crystal  symmetry  functional  result
OSe<sub>4</sub>Zn<sub>5</sub>  I-4m2  optB86b-vdW  m<sub>h</sub>* (harmonic average over directions) 0.212 m0
Al<sub>2</sub>Au<sub>2</sub>S<sub>3</sub>Se  C2  DFT-r2SCAN  m<sub>h</sub>* (harmonic average over directions) 0.724 m0
KNaRbSb  P6<sub>3</sub>mc  DFT (LDA)  m<sub>h</sub>* (harmonic average over directions) 0.669 m0; shear modulus (VRH average) 10.39 GPa; VRH-averaged elastic modulus E 25.98 GPa; elastic constant C<sub>11</sub> 33.92 GPa; elastic constant C<sub>12</sub> 11.00 GPa
Al<sub>2</sub>BiGa<sub>2</sub>Sb<sub>3</sub>  C2  r2SCAN+rVV10  m<sub>h</sub>* (harmonic average over directions) 0.101 m0; E<sub>mix</sub> (ref. GaAlBi<sub>2</sub> and GaAlSb<sub>2</sub>, both I-42d) 3.344 meV atom⁻¹
AlLuS<sub>6</sub>Y<sub>2</sub>  R3  r2SCAN+D3(BJ)  m<sub>h</sub>* (harmonic average over directions) 0.567 m0
LaS<sub>4</sub>Tl<sub>2</sub>Y  P2/m  DFT-r2SCAN  m<sub>h</sub>* (harmonic average over directions) 0.396 m0
Rb2TeO4  I4/mmm  SCAN+rVV10  m<sub>h</sub>* (harmonic average over directions) 2.324 m0
BeCuAgSnTe4  I-4  DFT-HSE06  m<sub>h</sub>* (harmonic average over directions) 0.230 m0; E<sub>mix</sub> (ref. BeCu<sub>2</sub>SnTe<sub>4</sub> and BeAg<sub>2</sub>SnTe<sub>4</sub>, both I-4) 4.053 meV atom⁻¹
Mg2GeO4  Cmc21  DFT-PBEsol  m<sub>h</sub>* (harmonic average over directions) 1.718 m0
Al<sub>2</sub>As<sub>3</sub>In<sub>4</sub>P<sub>3</sub>  P3m1  HLE17  m<sub>h</sub>* (harmonic average over directions) 0.246 m0
HgCd2S2Se  R3m  MVS  m<sub>h</sub>* (harmonic average over directions) 0.368 m0
Al<sub>2</sub>As<sub>5</sub>Ga<sub>4</sub>P  Cm  DFT-r2SCAN  m<sub>h</sub>* (harmonic average over directions) 0.232 m0; frequency of the highest optical mode at Γ in the computed cell 378.4 cm-1; E<sub>mix</sub> (ref. Ga<sub>2</sub>AlP<sub>3</sub> and Ga<sub>2</sub>AlAs<sub>3</sub>, both Cmc21) 6.667 meV atom⁻¹